We ran r2SCAN meta-GGA on an O atom (bonded to 2 In, 1 Ga and 1 Zn at 1.88 to 2.25 Å) in InGaZnO4 (amorphous, quench rate = 3 K/ps) (pristine, quenched model 4) (remark: such values missed their lab check; a learned potential made the glass) and found that its electric quadrupole coupling constant C_Q of the O-17 nucleus is 2.10 MHz and its EFG tensor asymmetry is 0.25.
When a freestanding 0.94-nm-diameter nanowire oriented along the [10-10] direction of Ru (elemental ruthenium) (P63/mmc, no. 194) (24 atoms per unit cell, T = 300 K, transport along the wire axis) is calculated with PBEsol on rescaled r²SCAN geometries (remark: not checked against measurements; functionals differ widely on its moments), the ballistic conductance Gb with EF shifted by -0.2 eV is 6.48 G₀, the ballistic conductance Gb with EF shifted by -0.1 eV is 6.92 G₀, the ballistic conductance Gb with EF shifted by +0.1 eV is 6.47 G₀ and the ballistic conductance Gb with EF shifted by +0.2 eV is 5.17 G₀.
We ran r²SCAN with half a core hole on an O atom (neighbours Ga at 1.87 Å (which has 4 O), Ga at 1.92 Å (3 O), In at 2.09 Å (5 O); 2.3 Å from the defect) at an O vacancy (charge 0; the missing O was bonded to 1 In, 1 Ga and 1 Zn; nearest metals Ga at 1.4 Å, Zn at 1.6 Å, In at 2.4 Å, Ga at 3.1 Å and In at 3.4 Å) in amorphous In-Ga-Zn oxide (In:Ga:Zn = 1:3:2) (1 eV broadening, energy scale calibrated to ZnO's measured peak) (remark: such values missed their lab check; a learned potential made the glass) and found that its leading-edge position of the O K-edge XAS at σ_abs = 0.25 Mb is 531.37 eV, its O K-edge XAS centroid (528–548 eV) is 538.93 eV, its photon energy of the 1st of 3 absorption maxima at the oxygen K edge is 534.8 eV, its energy of the 2nd of 3 peaks in the O K-edge XANES is 538.9 eV and its oxygen K-edge NEXAFS peak position (3rd peak out of 3) is 545.9 eV.
When Zr(NEtMe)4 adsorbed on a free monolayer of WSe2 (coverage 0.66 per nm², intact) is calculated with r²SCAN+rVV10 (remark: not checked against measurements), the adsorption energy, defined as E(adsorbate/surface) − E(surface) − E(free adsorbate) is -0.87 eV.
We ran RPBE on v_Ti–Au_Ti in hcp titanium (most stable configuration on the diffusion path) (remark: a rival form or path lies close; the same calculation in PBEsol missed its lab check) and found that its lowest principal elastic dipole moment (positive sign: defect expands the lattice) is -6.7 eV, its P2, elastic dipole tensor eigenvalue with P1 ≤ P2 ≤ P3 (positive for expansion) is -5.5 eV and its highest principal component of the elastic dipole tensor, P_max (positive for expansion of the host) is -3.6 eV.
We ran ωB97X-D3(BJ) on the gas-phase reaction Mo(MeCp)(CO)(NO) + SiH3OH → MoH(OSiH3)(MeCp)(CO)(NO) (second reactant: a molecular model of a lone silanol, in its smallest model; surface modeled: silica) and found that its Mo Hirshfeld charge (first reactant) is 0.43 e, its length of the hydrogen–oxygen bond that reacts in the second reactant is 0.96 Å and its MBO(H–O) for the reacting bond in the second reactant is 0.94.
When polar orthorhombic (Pca21) Hf0.5Zr0.5O2 with Se on 3.12% of the anion sites (0 GPa, Hf16Zr16O62Se2 quasirandom supercell, single configuration) is calculated with r²SCAN+rVV10, the mean Bader charge on Hf atoms is 2.71 e, the mean Bader charge on Zr atoms is 2.66 e, the mean Bader charge on O atoms is -1.35 e and the mean Bader charge on Se atoms is -1.03 e.
We ran HSE06 hybrid DFT on H_i–Au_Si in Si (elemental silicon) (charge -1, spin 1/2, about C1 symmetry, nucleus: Si with 3 Si at 2.32 to 2.34 Å, 1 H at 2.40 Å and 1 Au at 2.41 Å, 4.08 Å from the atom with the most spin) (remark: rough, as it's sensitive to the k-mesh; the isotropic part lacks core polarization) and found that its Si-29 contact hyperfine constant is 26.2 MHz and its anisotropic ²⁹Si hyperfine constant b (A∥ = a + 2b) is 1.43 MHz.
When v_O–v_O in zircon-type hafnium(IV) silicate (q = +1, S = 1/2, approximately C_2v symmetry) is calculated with DD-PBE0 on HSE06 geometries, the net unpaired spin on all hafnium atoms combined is 0.30 electrons, the net unpaired spin on all oxygen atoms combined is 0.28 electrons and the net unpaired spin on all silicon atoms combined is 0.42 electrons.
We ran r²SCAN+rVV10 in VASP on a supported Mn_4 cluster on a single layer of MoS2 (unreacted with the surface) (remark: this method missed its lab check; rests on an intact structure that is metastable against reacting with the surface; its magnetic state differs between methods) and found that its energy of the heaped or upright form less the flat-lying form is -0.21 eV.
When perovskite SrTiO3 with 1 Zr for Ti in 4 formula units ((111) film clamped to the lattice of SrRuO3, space group P1) is calculated with r²SCAN+rVV10 (remark: not checked against measurements; for one orientation of the dopants), the average bond length dav of Sr is 2.717 Å, the length of the shortest bond to any strontium atom is 2.521 Å, the effective coordination number (ECN) of strontium is 10.5, the maximum atomic displacement of Sr relative to its ideal position is 0.11 Å, the average bond length dav of Zr is 2.061 Å and the length of the shortest bond to any zirconium atom is 2.050 Å.
When defect-free O site near the all-amorphous interface of HfO2 on InGaZn4O7 (0.2 Å into the amorphous HfO2 from interface 1, total charge +1, reaction: O-H → H on another O, sought towards the channel's middle) is calculated with HSE06 + transition-state theory with a kT/h prefactor (remark: one path at one site in one model; not checked against measurements), the log10(k_forward [s⁻¹]), ZPE included, at 125 °C is 9.0, the log10(k_forward [s⁻¹]), ZPE included, at 400 °C is 10.8, the log10 of the ZPE-corrected reverse rate constant in s⁻¹ at 125 °C is 10.1 and the log10 of the ZPE-corrected reverse rate constant in s⁻¹ at 400 °C is 11.5.
We ran DD-r²SCAN on P_Si–B_C in 3C-carborundum (minimum-energy configuration at every charge state) (remark: not checked against measurements) and found that its P_min (q = 0), lowest principal value of the elastic dipole tensor Pij (P > 0 for expansion) is 3.5 eV, its intermediate principal elastic dipole component, charge 0 (sign convention: positive = expansive) is 3.5 eV and its highest principal component of the elastic dipole tensor, P_max (charge state 0, positive for expansion of the host) is 3.8 eV.
We ran scalar-relativistic r²SCAN on a single gas-phase pair of neutral Cs and Ir atoms (lowest-lying electronic state obtained) and found that its energy spacing of the two most stable electronic configurations identified at an interatomic distance of 1 Å is 0.85 eV, its energy spacing of the two most stable electronic configurations identified at an interatomic distance of 2 Å is 0.60 eV, its energy spacing of the two most stable electronic configurations identified at an interatomic distance of 2.2 Å is 0.23 eV and its energy spacing of the two most stable electronic configurations identified at an interatomic distance of 2.4 Å is 0.72 eV.
When a C atom (in C2H11AlHfN3; bonded to 3 H and Al; C-Al 1.97 Å) of the adsorbed product of the step Hf-N-H* + AlMe3 → Hf-N-AlMe2* + CH4 (earlier: HfCl4 binds at N-H and loses Cl as HCl, then NH3 replaces the grafted group's Cl with NH2, releasing HCl (three times)) on NH2/NH-terminated β-Si3N4(0001) with 6.0 NH2 nm⁻² and 6.0 NH nm⁻² (adsorbed at an areal density of 0.67/nm²) is calculated with HSE06 ΔSCF on r²SCAN+rVV10 geometries (remark: its lab check passed, but had no case like this; the product may have lower forms), the C 1s core ionization energy (relative to the vacuum level of the surface with no adsorbate, calibrated using one experimental peak) is 286.83 eV.
When the gas-phase reaction GeCl3(dmae) → GeCl3 + dmae (dmae: 2-dimethylaminoethoxo) is calculated with ωB97M(2)//PBE0-D3(BJ) (remark: not checked against measurements), the BDE at 298 K is 384.2 kJ/mol.
We ran ωB97M-V/SMD//B3LYP-D4 on the aqueous reaction SiF3-NHSiH3 + F⁻ (Si–N cleavage, SiN_x cluster model) (1 further explicit water, etchant at 1 mol/L, associative path) (remark: this method missed its lab check; with so few waters the separated reactants lie too high, so the etchant seems too reactive) and found that its complexation free energy at 25 °C (reactant complex minus separated reactants) is 1.8 kJ/mol, its G_rel of the 1st TS (forming Si–F bond, 25 °C, zero at separated reactants) is 6.9 kJ/mol, its G_rel of the 1st intermediate (adduct, T = 25 °C, referenced to separated reactants) is -76.4 kJ/mol, its Gibbs free energy ΔG at 25 °C of the second transition state, in which the Si–O bond forms and hydrogen is transferred, referenced to infinitely separated reactants is -5.9 kJ/mol, its Gibbs energy ΔG of the 2nd intermediate (addition complex) relative to the infinitely separated reactants at 25 °C is -87.7 kJ/mol and its Gibbs free energy of TS3 (Si-N bond cleavage) relative to the separated reactants at 25 °C is -70.7 kJ/mol.
When the clean Ag(100) surface after uptake of 0.8 Br atoms/nm² (1.33 nm² supercell) is calculated with r²SCAN+rVV10, the average Bader charge on added Br atoms coordinated to 4 Ag is -0.49 e and the average Br-Ag distance for added Br with 4 bonded Ag neighbors is 2.845 Å.
We ran optB88-vdW//rev-vdW-DF2 on HBr* dissociation to Br* and H* on the Al-terminated Al3Ta(110) surface (remark: not checked against measurements) and found that its energy of reaction with all species adsorbed separately is -1.42 eV.
We ran r2SCAN meta-GGA on an N(Si)2 dangling-bond defect near the Si(001)/Si3N4 interface (3.3 Å into the amorphous Si3N4 from interface 1, total charge 0, reaction: N-H + H′2 → N-H′ + HH′) (remark: one path at one site in one model; not checked against measurements) and found that its barrier for the forward reaction is 2.91 eV, its reverse activation energy is 3.20 eV and its reaction energy (negative = exothermic) is -0.29 eV.
When tetragonal (P42/nmc) ZrO2:Ca with Ca at a cation-site fraction of 6.25% and compensating V_O at an O-site fraction of 3.12% (0 GPa, Zr30Ca2O62 quasirandom supercell, single configuration) is calculated with r²SCAN+rVV10, the effective CN of Ca is 7.1, the average first-shell bond length of Ca is 2.370 Å, the effective CN of Zr is 6.7, the average first-shell bond length of Zr is 2.152 Å, the effective CN of O is 3.4 and the average first-shell bond length of O is 2.160 Å.
We ran r²SCAN+rVV10 on a Cl atom (in Cl3Hf; bonded to Hf, and to Al of the surface; Cl-Hf 2.60 Å, Cl-surface Al 2.24 Å) of the adsorbed product of the step HfCl4 → HfCl3* + Cl* on bare α-Al2O3(0001) (coverage 0.73 per nm²) (remark: the product may have lower forms) and found that its vertical offset Δz from the highest non-H atom of the pre-adsorption surface is 2.5 Å.
We ran r²SCAN+rVV10 on Ti-doped m-ZrO2 (P21/c), 12.5 cat% Ti (epitaxial constraint: polar phase (111), biaxial strain -2%, orientation of lowest energy for this phase, 1 SQS, Zr28Ti4O64) (remark: the monoclinic phase is strongly distorted) and found that its crystallographic density is 5.710 g/cm^3 and its effective frequency of the polar lattice vibrations is 296 1/cm.
When a surface Co atom (bonded to 7 Si, and to C of the adsorbate; 0.3 Å below the adsorbate-free surface's top heavy atom) beside intact adsorbed W(CO)6 on Si-terminated bare CoSi2(111) surface (outermost trilayer Si-Co-Si) (adsorbed at an areal density of 0.91/nm²) is calculated with PBEsol ΔSCF on r²SCAN+rVV10 geometries (remark: its lab check passed, but had no case like this; partly dissociated, with a bond stretched by over 18%; its calibration, in a metal, may not carry over; at best metastable, as a reacted form is lower), the EB(Co 2p3/2) (EF = 0, calibrated to one experimental line) is 779.09 eV.